Simulation summary

crystal, symmetry, theory, remark, result
CsAc(SeO3)2, "C2/c, #15", r2SCAN, -, "n(Cs 5p) per atom summed over filled states 6.0; cesium 5p band centre (filled states only, valence band top at zero) -6.30 eV; n(Ac 6d) per atom summed over filled states 1.0; actinium 6d band centre (filled states only, valence band top at zero) -3.06 eV; n(Ac 5f) per atom summed over filled states 0.4; actinium 5f band centre (filled states only, valence band top at zero) -2.55 eV"
Ta2ZnGa2Al3, "P-4m2, #115", r2SCAN, "metallic, and in good metals electrons carry most of the heat", Pugh ratio (K/G) 1.35; compressional wave velocity 5.68 km/s; transverse acoustic velocity 3.47 km/s; average sound speed v_avg 3.83 km/s; θ_Debye 458 K; κ_min 1.1 W m⁻¹ K⁻¹
LaScSi4, "Pbam, #55", r2SCAN, -, L* 82; CIE 1976 a* coordinate 0.00; b* value 5; C*ab 5
Ni2Pt2GeSi, "P4mm, #99", HSE06, -, computed band-gap energy (incl. SOC) 0.00 eV
RaVS3, "Cmc21, #36", r2SCAN, -, mh* along c 2.8 mₑ; hole effective mass along b 5.3 mₑ; effective mass of holes in the a direction 7.4 mₑ
Zr6GaC4, "Cmcm, #63", r2SCAN, -, net magnetization 0.03 μB/atom
Ag2AuAl, "I4/mmm, #139", r2SCAN, -, D(EF) with spin-orbit interaction 0.25 per eV per atom
CsPrGeI6, "P312, #149", r2SCAN+rVV10, 4f levels left out, computed bandgap 2.97 eV